Computed values

With r2SCAN, we obtain for MnVSe3 (manganese vanadium selenide) (space group P21/m) a Mn local moment of 4.02 Bohr magnetons and a V local moment of 1.80 Bohr magnetons.